Within binary-encounter-Bethe (BEB) theory on G0W0 levels//ωB97X-D3(BJ), gaseous GeMeI (name: iodo(methyl)germanium) (remark: not checked against measurements) is found to have a Maxwell-averaged electron ionisation rate coefficient ⟨σv⟩ at Te = 2 eV of 8.3e-16 m³/s, a Maxwell-averaged electron ionisation rate coefficient ⟨σv⟩ at Te = 3 eV of 5.4e-15 m³/s, a Maxwell-averaged electron ionisation rate coefficient ⟨σv⟩ at Te = 5 eV of 2.8e-14 m³/s and a Maxwell-averaged electron ionisation rate coefficient ⟨σv⟩ at Te = 10 eV of 1.2e-13 m³/s.
Within r2SCAN+rVV10//rev-vdW-DF2, the decomposition of SiH3Cl* to SiH2Cl* + H* over silicon-terminated TaSi2(10-12) with preadsorbed chlorine (9.2 atoms/nm²) (surface cell area 1.53 nm²) (remark: the same calculation in rev-vdW-DF2 missed its lab check on clean surfaces' barriers; the surface itself rearranges; the layer rearranges into a lower form than its reference; the layer has a lower arrangement that the search missed; the barrier may be too high, as the path starts above the reactants' lowest state; counts from the reactant's rearranged layer; the top may be too high, as its layer is in a higher form than the reactant's; may include a further rebuilding of the surface; the layer is metastable) is found to have an activation energy from the adsorbed reactant of 1.65 eV.
Lu(Hf) in m-HfO2 (charge 0, spin 1/2, about C1 symmetry, nucleus: Hf with 7 O at 2.04 to 2.22 Å, 2.21 Å from the atom with the most spin) was studied in hybrid DFT (HSE06) (remark: a lower, rearranged state exists; the isotropic part lacks core polarization), where its A_iso(¹⁷⁷Hf) equals -14.7 MHz and its ¹⁷⁷Hf dipolar HFC A_dip (A∥ = A_iso + 2A_dip) equals -0.68 MHz.
An ordered alloy with Al on 1 of 16 Mo sites in Mo (Im-3m) (neutral Mo15Al cell of symmetry Pm-3m, in tension along [100], other stresses relaxed) was studied in DFT (r2SCAN), where its volume change at 1% tensile strain equals 0.5 %, its volume change at 2.5% tensile strain equals 1.1 %, its volume change at 5% tensile strain equals 2.3 %, its volume change at 7.5% tensile strain equals 3.3 %, its volume change at 10% tensile strain equals 4.2 % and its volume change at 12.5% tensile strain equals 4.8 %.
A Cl atom (bonded to B, and to 2 Cu of the surface) of intact adsorbed BCl3 on clean Cu(100) (surface coverage 0.99 nm⁻²) was studied in PBEsol ΔSCF on r2SCAN+rVV10 geometries (remark: its lab check passed, but had no case like this), where its binding energy of the Cl 2p3/2 photoemission line (zero at the Fermi level, calibrated using one measured line) equals 199.51 eV.
Within DFT (r2SCAN), interstitial C near the interface of nitrided SiO2 on 4H-SiC(11-20) (0.9 Å into the 4H-SiC from interface 2, bonded to 1 O at charge +2, bonded to 1 N + 3 Si at charge -2) (remark: one site in one model; one charge is only metastable; not converged with the cell's size; its depth differs with its charge; the same calculation in HSE06 missed its lab check) is found to have a defect level (+2/+1) above EV of 4H-SiC of -0.15 eV.
layered hexagonal (held flat) GaN with Be on 25% of the cation sites and Sn on 25% of the cation sites (stress-free, one quasi-random Ga24Be12Sn12N48 cell) was studied in HSE06 on r2SCAN+rVV10 geometries (remark: not checked against measurements), where its energy above the wurtzite phase equals 353.8 meV per formula unit.
Within HSE06 on r2SCAN+rVV10 geometries, P21/c Hf0.5Zr0.5O2 with N and F substituting for 3.12% and 3.12% of the anions respectively (zero pressure, one Hf16Zr16O60N2F2 SQS) (remark: not checked against measurements) is found to have an energy relative to the polar o-phase (Pca2_1) of -72.9 meV per formula unit.
Within DD-RSH-CAM, Pd on Mg's site in MgZn7Se8 (F-43m) (an ordered alloy) is found to have a q_max (stable charge states) of 1 e and a lowest stable net charge of -1 e.
Within r2SCAN+rVV10, the fluorinated anatase TiO2 (001) surface (4.7 terminal F/nm²) with 3.1 HF/nm² adsorbed (1.28 nm² surface cell) (remark: a rebuilt layer, which a real surface needn't reach; from a provisional projection) is found to have a pre-modification mean ICOHP of the back bonds to O that survive, at surface Ti that becomes bonded to 1 added F of -4.53 eV and a mean ICOHP per intact Ti–O back bond in the modified surface, surface Ti carrying 1 added F of -4.51 eV.
N(Se) in 2H-WSe2 (spin magnetic moments of 1 and 0 μB in charge states 0 and -1, respectively) was studied in DFT (r2SCAN) (remark: from an extrapolated curve; such barriers missed their lab check, and real ones can be far lower), where its classical activation energy for hole capture at charge -1, from the CC diagram equals 0.80 eV.
The Hf(Al)–H(i) complex in wurtzite AlN (charge state 0, Cs symmetry) was studied in HSE06 at r2SCAN's lattice, where its ⟨d(H–Al)⟩ over 2 Al neighbors of the defect H equals 1.816 Å.